First-principles data

TASK predicts that the N-decorated V_O near the interface between the (100) face of orthorhombic Hf$_{0.5}$Zr$_{0.5}$O$_2$ and amorphous Al$_2$O$_3$ (0.7 Å deep in a-Al$_2$O$_3$, measured from interface 1) (remark: one site in one model; one charge is only metastable; the glass itself may hold the carrier; the passivant doesn't stay bonded at the defect; the same calculation in HSE06 missed its lab check) has an E$_t$ − E$_V$ (+4/+3, o-Hf$_{0.5}$Zr$_{0.5}$O$_2$) of 0.42 eV.